compound	symmetry	case	functional	electron work function [eV]
Sc1 Zn2(10$\bar{1}$0)	P6$_{3}$/mmc, hexagonal	13.5 Å thick film	r2SCAN meta-GGA	3.44